1. trigonal RbK3(SO4)2 (P-3m1): r²SCAN shifted to the HSE06 gap refractive index extrapolated to infinite wavelength 1.51, high-frequency dielectric constant 2.27, refractive index at 589 nm 1.52, double refraction at long wavelengths 0.011, double refraction for 589 nm light 0.011, V-number 81
2. monoclinic Y2Co2SnSiC (Cm): r²SCAN Fermi-level density of states 0.49 per eV per atom
3. monoclinic TlCoCrSe3 (P21/m): r²SCAN maximum integrated spin magnetization within an atomic sphere 2.93 μB
4. CuGaI3Cl (P1): r²SCAN+rVV10 mean net atomic charge of Cu from Bader analysis 0.46 e, mean net atomic charge of Ga from Bader analysis 1.17 e, mean net atomic charge of I from Bader analysis -0.34 e, mean net atomic charge of Cl from Bader analysis -0.60 e
5. SrPt3Sn2 (P6/mmm): r²SCAN real part of the dielectric function at 633 nm -7.2, imaginary part of the dielectric constant at a wavelength of 633 nm 13
6. monoclinic Zr2Rh2In3 (C2/m): r²SCAN mean imaginary part of the interband dielectric function from 800 to 2500 nm 35
7. DyCo(CN)6·4H2O (Cmcm): HSE06 (remark: 4f levels left out) calculated bandgap 6.8 eV
8. monoclinic Mg(VO)2(PO4)2 (C2/m): r²SCAN+U distance to the convex hull 28 meV per atom, volumetric mass density 3.30 g/cm3
9. CaCu4Sb2 (R-3m): r²SCAN colour parameter L* 75, CIELAB a* (+ red, − green) 0.00, b* (CIELAB color) 3, metric chroma C*_ab 3
10. tetragonal Pt2CoGa (I4/mmm): r²SCAN ε_2^inter(3 eV) 18, ε_2^inter(5 eV) 6.5
11. triclinic PdS6Br2 (P-1): r²SCAN+rVV10 principal EFG component V_zz at the Br site 40.6 ×10²¹ V/m², bromine electric field gradient (EFG) asymmetry parameter 0.09, Br NQCC (absolute value) 303 MHz, highest Br NQR frequency 152 MHz
12. Nb2Ru5Ir (Pbam): r²SCAN colour parameter L* 82, CIELAB a* (+ red, − green) 0.00, b* (CIELAB color) -8, metric chroma C*_ab 8
13. tetragonal BaGa3Sn (I4mm): r²SCAN ε_2^inter(3 eV) 18, ε_2^inter(5 eV) 5.1
14. triclinic CaWON2 (P1): r²SCAN electron occupation of the 5d subshell per tungsten atom 3.4, occupied W 5d band center relative to the valence band maximum -4.58 eV, electron occupation of the 2p subshell per oxygen atom 5.1, occupied O 2p band center relative to the valence band maximum -3.61 eV, electron occupation of the 2p subshell per nitrogen atom 4.2, occupied N 2p band center relative to the valence band maximum -3.06 eV
15. monoclinic SrCa4Au2 (P21/m): r²SCAN volume 33 Å³/atom
16. hexagonal Th5Bi3 (P63/mcm): r²SCAN+rVV10 mean net atomic charge of Th from Bader analysis 0.93 e, mean net atomic charge of Bi from Bader analysis -1.54 e
17. tetragonal MnNi12Sn3 (P4/mmm): r²SCAN total magnetic moment per atom 0.4 μB/atom
18. tetragonal Ta4NiP (P4/mcc): r²SCAN mean net atomic charge of Ta from Bader analysis 0.70 e, mean net atomic charge of Ni from Bader analysis -1.30 e, mean net atomic charge of P from Bader analysis -1.49 e
19. triclinic NaCaFe2Si4O12 (P1): HSE06 calculated bandgap 1.4 eV
20. orthorhombic ZrPSe (Immm): r²SCAN reflectance at 450 nm 45 %, reflectance at 550 nm 39 %, reflectance at 633 nm 36 %, reflectance at 650 nm 36 %
21. CaIrO3 (R-3): r²SCAN Fermi-level density of states 0.079 per eV per atom
22. monoclinic BaPuCl4 (C2/c): r²SCAN+U average Bader volume per Ba atom 26.7 Å³, average Bader volume per Pu atom 21.6 Å³, average Bader volume per Cl atom 30.9 Å³
23. rhombohedral SrPdAgZn (R3m): r²SCAN elastic constant C11 107 GPa, elastic constant C12 47.7 GPa, elastic constant C13 31.2 GPa, elastic constant C33 64.8 GPa, elastic constant C44 17.7 GPa, elastic constant C14 3.5 GPa
24. tetragonal CaYIrAg (P4mm): r²SCAN plasma frequency 5.10 eV, Fermi velocity v_F (rms) 6.41 ×10⁵ m/s, λ × ρ_0 13.1 ×10⁻¹⁶ Ω m², min. plasma freq. 4.86 eV, maximum plasma frequency 5.56 eV, resistivity scaling figure of merit ρλ for the best axis 11.5 ×10⁻¹⁶ Ω m²